When a Ta₃Ca gate electrode on a-Al₂O₃ is calculated with DFT (r2SCAN) (remark: a learned potential made the glass), the work function Φ of the detached electrode is 2.701 eV and the ideal work of separation with unrelaxed surfaces is 2.219 J/m².

We ran r2SCAN+rVV10 with HSE06 band edges on hexagonal LaZn₅(11-21) on orthorhombic SrCaSi(100) (remark: this method failed a lab check: a barrier's change between two metals on one substrate) and found that its ΦBn is 0.37 eV and its ΦBp is 0.47 eV.

When pyrite CoS₂(100) grown on tetragonal AlInP₂(001) [zincblende (100)] is calculated with r2SCAN+rVV10 (remark: this method failed a lab check: work of separation), the ideal work of separation is 0.84 J/m².

We ran r2SCAN+rVV10 on La(111) deposited on V-terminated V₂AlC(0001) (211 MAX structure) and found that its interfacial distance is 2.64 Å.

When a largely disordered Pt₃Zr gate electrode on a-ZrO₂, interfacial oxygen 4.5 nm⁻² is calculated with r2SCAN with HSE06 band edges (remark: a learned potential made the glass; doubtful), the ΦBp is 2.998 eV.

When Al in place of Ge or Si at the interface of CoSi2(001) on Si0.5Ge0.5(001) (1.62×10¹⁴ per cm²) is calculated with DFT (r2SCAN) (remark: the contact is strongly strained; an idealized interface; this method failed its lab check), the energy at the Ge site in bulk Si₀.₅Ge₀.₅ relative to the main interface site is 1.03 eV, the energy at the Si site in bulk Si₀.₅Ge₀.₅ relative to the main interface site is 0.99 eV, the relative energy ΔE (substituting for Si in Si₀.₅Ge₀.₅ atomic layer 7, main interface site = 0) is 0.95 eV, the energy of the impurity replacing Si in the third atomic layer of Si₀.₅Ge₀.₅ with respect to the main interface site is 0.84 eV, the energy change on moving the impurity from the main interface site to the Si site in the first atomic layer of Si₀.₅Ge₀.₅ is 0.76 eV and the solute energy relative to the main interface site (substituted for Si, second atomic layer on the CoSi₂ side) is 0.00 eV.

We ran r2SCAN with HSE06 band edges on a crystalline Pt gate electrode on a-Al₂O₃, interfacial oxygen 4.5 nm⁻² (remark: a learned potential made the glass; doubtful) and found that its ΦBp is 1.995 eV.

When the cubic SiGe(110)/cubic Ge(110) heterojunction is calculated with r2SCAN+rVV10 (remark: not checked against measurements), the valence band offset ΔEv (positive if lower in Ge) is -0.39 eV and the conduction band offset ΔEc (positive if lower in Ge) is -0.08 eV.

When AlB2-type YSi₂(11-20) grown on orthorhombic MgTe₂O₅(010) is calculated with r2SCAN+rVV10 (remark: this method failed a lab check: work of separation), the ideal work of separation is 0.73 J/m².

We ran r2SCAN+rVV10 on α-CdP₂(100) grown on cubic SrTe(100) and found that its ideal work of separation is 0.48 J/m², its closest atomic contact across the interface is 2.99 Å and its interfacial dipole energy is 0.72 eV.

When largely disordered CrZr on amorphous Al2O3 with 7 O/nm² between them is calculated with r2SCAN with HSE06 band edges (remark: a learned potential made the glass; doubtful), the ΦBp is 4.814 eV.

When the trirutile ZnSb₂O₆(101)/cubic BeS(110) heterojunction is calculated with r2SCAN+rVV10 with HSE06 band edges, the valence band offset ΔEv (positive if lower in BeS) is -1.95 eV and the conduction band offset ΔEc (positive if lower in BeS) is -3.22 eV.

When bcc W(110) grown on cubic CdSe(110) is calculated with r2SCAN+rVV10, the closest atomic contact across the interface is 2.62 Å and the interfacial dipole energy is 0.78 eV.

We ran r2SCAN+rVV10 on trigonal SiTe₂(0001) grown on rutile CoF₂(100) and found that its closest atomic contact across the interface is 3.24 Å and its interfacial dipole energy is -0.34 eV.

When a vertical WSe₂/MoSSe heterostructure of monolayers is calculated with HSE06 with r2SCAN's spin-orbit shift, the calculated band gap of MoSSe is 1.938 eV and the calculated band gap of WSe₂ is 1.720 eV.

When ScSi on BAs(110) is calculated with r2SCAN with HSE06 band edges (remark: this method failed a lab check: a barrier's change between two contacts on one III–V crystal; this method failed a lab check: a barrier's change between two nitrides or other such compounds on Si or Ge), the ΦBn is 1.49 eV and the ΦBp is 0.27 eV.